First-principles data

Within GGA-PBEsol, SnSi5C6 (space group P3m1, #156) (remark: without LO-TO splitting) is found to have a maximum zone-center phonon frequency (no LO-TO splitting) of 921 cm^-1. Within r²SCAN, LaPtGe (space group P63/mmc, #194) is found to have a product of resistivity and electron mean free path along the c direction of 13.97 10⁻¹⁶ Ω m². Within r²SCAN, Cs2CuPbF6 (space group Fm-3m, #225) is found to have a formation enthalpy of -2.50 eV atom⁻¹. Sr2CaSbCl3 (space group P4/mmm, #123) was studied in PBEsol+D3, where its c33 equals 96.93 GPa, its c44 equals 12.43 GPa, its highest zone-center phonon frequency of the computed cell equals 246.3 cm^-1, its ν_VRH equals 0.247, its polycrystalline longitudinal sound velocity equals 4.252 km/s and its transverse sound velocity v_t of the polycrystalline aggregate equals 2.465 km/s. Within r²SCAN, Ba2VS2Se2 (space group I4/mmm, #139) is found to have an average volume per atom of 26.1 Å3/atom. Within revTPSS, Ti2Rh (space group I4/mmm, #139) is found to have a calculated band gap of 0.00 eV. Experimentally, Ti2Rh (phase not stated) has a band gap of 0 eV (a metal, no gap). TaO2H (space group R3m, #160) was studied in r2SCAN+D3(BJ), where its calculated E_g (direct) equals 4.056 eV. ZrAgAu4 (space group F-43m, #216) was studied in LDA, where its average volume per atom equals 17.9 Å3/atom. BaZnCu2P2 (space group P-3m1, #164) was studied in r²SCAN, where its lowest ω_opt(Γ) (< 0 if imaginary) equals 47.42 cm^-1. Nb4Co3Ir (space group I4/mmm, #139) was studied in r²SCAN, where its formation enthalpy equals -0.08 eV atom⁻¹. Within LDA, YCuOSe (space group P4/nmm, #129) is found to have an average volume per atom of 15.4 Å3/atom. HfMo3Ga2C2 (space group P3m1, #156) was studied in SevenNet-l3i5 (machine-learned potential), where its lowest ω_opt(Γ) (< 0 if imaginary) equals 53.40 cm^-1. NaLa2TaS6 (space group P21/c, #14) was studied in MACE-MPA-0+D3(BJ) (machine-learned potential), where its arithmetic mean of the Voigt and Reuss shear moduli equals 30.50 GPa, its E_VRH equals 79.32 GPa, its highest zone-center phonon frequency of the computed cell equals 377.7 cm^-1, its ν_VRH equals 0.300, its polycrystalline longitudinal sound velocity equals 4.602 km/s and its transverse sound velocity v_t of the polycrystalline aggregate equals 2.458 km/s. Within AM05, Hf2GaSb3 (space group P-4m2, #115) is found to have a near-Fermi-level density of states (DOS, window half-width ≈ 0.2 eV) of 0.387 states/eV per atom. Within HSE12s, SrInClBr2 (space group P21/m) (-2.4% biaxial strain in the (001) plane) is found to have a calculated E_g (direct) of 3.588 eV. Within PET-OMat-S (machine-learned potential), Cd2HgZnS4 (space group R3m) (remark: without LO-TO splitting) is found to have a maximum zone-center phonon frequency (no LO-TO splitting) of 303 cm^-1.